crystal & space group & case & expt. & theory & remark & net magnetic moment μ [μ_B/atom] \\
\hline
L10 FeNi & P4/mmm & - & Fe0.5Ni0.5 (alloy, Fm-3m): saturation moment per atom = 1.56 μB (single crystal, 300 K, disordered, volume magnetization) & PBE & - & 1.66 \\
RhCo & C2/m & (001)-oriented surface, 15.8 Å thin film & - & LDA & - & 1.03 \\
CoCu & P-6m2 & (11-20)-oriented surface, 6.1 Å thin film & - & PBEsol & - & 0.87 \\
KCoMnAs$_2$ & I-4m2 & - & - & LDA & - & 0.29 \\
bcc Fe & Im-3m & - & saturation moment per atom = 2.216 μB (α, bcc) & PBE & - & 2.20 \\
Fe$_2$CoPd & P4/mmm & (110)-oriented surface, 7.8 Å thin film & - & PBE & - & 2.00 \\
ScTaFeCo & P4mm & (110)-oriented surface, 4.3 Å thin film & - & r2SCAN & - & 0.36 \\
CrRuCuIn & P4mm & (110) surface, 6.8 Å film & - & PBEsol & not the ground state; doubtful & 0.62 \\
FeSn$_2$ & I4/mcm & (101)-oriented surface, 4.1 Å thin film & - & r2SCAN & not the ground state & 0.81 \\
Ni$_3$Cl$_5$Br & Cm & - & - & r²SCAN0 & - & 0.67 \\
Co$_3$Cu$_2$ & Immm & (001)-oriented surface, 19.0 Å thin film & - & PBE & - & 0.99 \\
CrPtTe$_2$ & P-3m1 & - & - & LDA & - & 0.74 \\